First-principles data

| compound | symmetry | case | method | remark | equilibrium Ea for diffusion via vacancies, from the ground-state site [eV] |
|---|---|---|---|---|---|
| Ta (tantalum) | Im-3m, no. 229 | La impurity | r2SCAN | this method missed its lab check on differences between solutes | 3.27 |
| Cu (copper) | Fm-3m, no. 225 | Bi impurity | optB86b-vdW on r2SCAN geometries | the same calculation in r2SCAN missed its lab check on differences between solutes | 1.39 |
| Ir (iridium) | Fm-3m, no. 225 | Cd impurity | r2SCAN | this method missed its lab check on differences between solutes | 3.96 |